First-principles data

Within LDA, a (001) surface slab of Al2Si2O7 (thickness t ≈ 9 Å (ordered-cell indices), In substitution at the outermost Al sites) is found to have a computed smallest direct gap of 2.067 eV.